Simulation summary

Crystal; Symmetry; Case; Functional; Result
Co2 Ge1 Ni2 Si7; Fmm2; -; PBEsol; density of states N(E) averaged over approximately EF ± 0.4 eV 0.218 states/eV per atom
KYF4; R-3m; +1.5% shear strain between [0001] and [1-100]; mBJ; calculated electronic band gap 9.2 eV